Calculated properties

## Bi3SbO4F4 in Cm
rVV10 results
average of the 3 shortest interatomic distances from the Bi site: 2.326 angstrom

## sodium bismuth disulfide in Pm
GGA-PBEsol results
average of the 3 shortest interatomic distances from the Bi site: 2.727 angstrom